DFT results

formula  symmetry  theory  3d orbital population per V atom (occupied states)  V 3d-band center vs. E$_{F}$ (occupied states) [eV]  4d orbital population per Mo atom (occupied states)  Mo 4d-band center vs. E$_{F}$ (occupied states) [eV]  4s orbital population per As atom (occupied states)  As 4s-band center vs. E$_{F}$ (occupied states) [eV]
VMoAs$_{4}$  Cm  r²SCAN  4.0  -2.12  5.4  -3.15  1.6  -11.53